First-principles data

HISS predicts that a near-interface P_C at a C dangling-bond site (Si_3 back-bonds) in the Al2O3 on 4H-SiC(0001) system (1.1 Å into the 4H-SiC from interface 2, the C face, (000-1), of 4H-SiC against Al2O3) (remark: one site in one model; not checked against measurements) has a passivation reaction energy (negative if exothermic) exchanging atoms with black P and graphite (Fermi level at mid-gap of 4H-SiC) of -0.70 eV.